| compound | space group | functional | result |
|---|---|---|---|
| RhUS3 | Pnma | r²SCAN | incompressibility 104 GPa |
| Pd$_2$AuSn$_2$ | P$\bar{3}$m1, No. 164 | r²SCAN | palladium electric field gradient (V$_{zz}$) 1.60 ×10²¹ V/m²; asymmetry parameter of the electric field gradient at Pd 0.00; absolute value of the nuclear quadrupole coupling constant of palladium 25.5 MHz; position of the highest-frequency peak in the palladium NQR spectrum 7.65 MHz; tin electric field gradient (V$_{zz}$) -10.5 ×10²¹ V/m²; asymmetry parameter of the electric field gradient at Sn 0.00 |
| ScAlSi | P$\bar{6}$2m, No. 189 | r²SCAN | color coordinate L* 79; redness (a*) 1; b* 1; C* 2 |
| TiPd$_2$Cu$_2$ | C2/m, No. 12 | r²SCAN | g(E$_F$) 0.50 per eV per atom |
| C$_8$H$_6$Cl$_3$NO | Pc, No. 7 | r2SCAN+rVV10 shifted to the HSE06 gap | refractive index for 589 nm light polarised at an angle of 17° to the a-axis 1.60; refractive index (589 nm, 29° from c) 1.99; index of refraction along b at a wavelength of 589 nm 2.00 |
| La2Pd3GeSi4 | P-4m2 | r²SCAN | g(E$_F$) 0.36 per eV per atom |
| LaFeIrGe$_2$ | I$\bar{4}$m2, No. 119 | r²SCAN | plasma frequency 1.79 eV; root mean square (RMS) electron velocity on the Fermi surface 2.34 ×10⁵ m/s; interconnect figure of merit ρλ 38.3 ×10⁻¹⁶ Ω m²; min. plasma freq. 1.63 eV; highest plasma frequency ω$_p$ in any direction 2.06 eV; electrical resistivity times electron mean free path (ρ·λ) for transport along the best axis 28.6 ×10⁻¹⁶ Ω m² |
| ZrNb$_2$Mn$_9$ | R$\bar{3}$m, No. 166 | r²SCAN | Zr 4d electron count per atom (filled states) 3.2; occupied Zr 4d band center relative to the Fermi level -1.93 eV; Nb 4d electron count per atom (filled states) 4.4; occupied Nb 4d band center relative to the Fermi level -1.95 eV; Mn 3d electron count per atom (filled states) 5.7; occupied Mn 3d band center relative to the Fermi level -2.95 eV |
| InSbBr$_6$ | C2, No. 5 | HSE06 | calculated bandgap energy 2.95 eV |
| Sr$_2$TeSe | P4/mmm, No. 123 | r2SCAN+rVV10 | d$_{NN}$(Sr–Se) 3.24 angstrom; d$_{NN}$(Sr–Te) 3.24 angstrom |
| Hf$_4$ZrC$_5$ | I4/m, No. 87 | r²SCAN | ρ × λ (worst axis) 30.5 ×10⁻¹⁶ Ω m² |
| MnCo | Cm, No. 8 | r²SCAN | ρ × λ (worst axis) 132 ×10⁻¹⁶ Ω m² |
| NaPdBr4 | P2_1/c | r2SCAN+rVV10 | E above hull 37 meV atom⁻¹; cohesive energy 2.72 eV/atom; calculated density 4.64 g/cm3 |
| KAg$_2$VCl$_6$ | R3, No. 146 | r2SCAN+U+rVV10 | saturation magnetization 0.095 T |
| YCuSi$_2$ | P2$_1$/m, No. 11 | r²SCAN | plasma frequency 2.97 eV; root mean square (RMS) electron velocity on the Fermi surface 5.98 ×10⁵ m/s; interconnect figure of merit ρλ 35.9 ×10⁻¹⁶ Ω m²; min. plasma freq. 2.26 eV; highest plasma frequency ω$_p$ in any direction 3.51 eV; electrical resistivity times electron mean free path (ρ·λ) for transport along the best axis 26.7 ×10⁻¹⁶ Ω m² |
| Na$_6$NiBr$_6$Cl$_2$ | Fm$\bar{3}$m, No. 225 | r2SCAN+U+rVV10 | electron effective mass 5.50 m_e |
| La$_5$AlSe$_4$ | I4/m, No. 87 | r2SCAN+rVV10 | color coordinate L* 64; redness (a*) -2; b* 11; C* 11 |
| RbKGeSe3 | P-1 | r2SCAN+rVV10 | d$_{NN}$(Ge–Se) 2.30 angstrom; d$_{NN}$(K–Se) 3.26 angstrom; d$_{NN}$(Rb–Se) 3.43 angstrom |
| Zr6CuSe2 | P-62m | r²SCAN | formation energy from the elements -0.73 eV/atom |
| ThCl4 | I41/amd | r2SCAN+rVV10 | energy offset between the first and second valence bands 0.31 eV |
| C$_{13}$H$_{11}$N$_3$O$_3$ | Pc, No. 7 | r2SCAN+rVV10 | volume per atom 9.3 Å³/atom |
| LaPtAuCd$_2$ | I4mm, No. 107 | r²SCAN | ε$_2$ at 3 eV excluding the intraband (Drude) term 11; ε$_2$ at 5 eV excluding the intraband (Drude) term 6.5 |
| CsBiHgBr6 | P312 | HSE06 | calculated bandgap energy 3.48 eV |
| ScCuZn | P$\bar{6}$2m, No. 189 | r²SCAN | volume-specific absorption cross-section σ$_{abs}$/V of a small sphere in H₂O (400–700 nm) 21 μm²/μm³; volume-specific absorption cross-section σ$_{abs}$/V of a small sphere in H₂O (700–1350 nm) 6.7 μm²/μm³ |
| Sc$_5$Pt$_2$As | I4/mcm, No. 140 | r²SCAN | scandium 3d density of states at the Fermi energy per eV per scandium atom 0.78; platinum 5d density of states at the Fermi energy per eV per platinum atom 0.13; arsenic 4s density of states at the Fermi energy per eV per arsenic atom 0.014; arsenic 4p density of states at the Fermi energy per eV per arsenic atom 0.085 |
| ZnMnTi(PO4)3 | Cc | r2SCAN+U | C11 189 GPa; C12 89.4 GPa; C13 107 GPa; C22 241 GPa; C23 111 GPa; C33 210 GPa |
| ZnH$_2$Se$_2$O$_8$ | P2$_1$/c, No. 14 | r²SCAN | electron effective mass 0.55 m_e |
| LiAu$_5$ | Cmmm, No. 65 | r²SCAN | calculated bandgap energy 0.00 eV |
| WMoGe$_4$ | P4/mmm, No. 123 | r²SCAN | reflectivity at 450 nm 59 %; reflectivity at 550 nm 56 %; reflectivity at 633 nm 57 %; reflectivity at 650 nm 58 % |
| PbMoCl$_6$ | C2/c, No. 15 | r2SCAN+U+rVV10 | Néel point 7.3 K; mean-field ordering temperature 10 K; θ$_{CW}$ 3.1 K; spin wave (SW) bandwidth W$_{SW}$ 4.2 meV; speed of the fastest magnons 1.1 km/s; minimum magnon velocity v$_{min}$ 0.65 km/s |
| CaMgIn$_4$ | Immm, No. 71 | r²SCAN | calcium electric field gradient (V$_{zz}$) 0.79 ×10²¹ V/m²; asymmetry parameter of the electric field gradient at Ca 0.50; absolute value of the nuclear quadrupole coupling constant of calcium 0.783 MHz; position of the highest-frequency peak in the calcium NQR spectrum 0.163 MHz; magnesium electric field gradient (V$_{zz}$) 1.03 ×10²¹ V/m²; asymmetry parameter of the electric field gradient at Mg 0.85 |
| LaCo$_2$Al$_9$ | I4$_1$/amd, No. 141 | r²SCAN | ⟨q$_{Bader}$⟩(La) 1.31 e; ⟨q$_{Bader}$⟩(Co) -3.53 e; ⟨q$_{Bader}$⟩(Al) 0.64 e |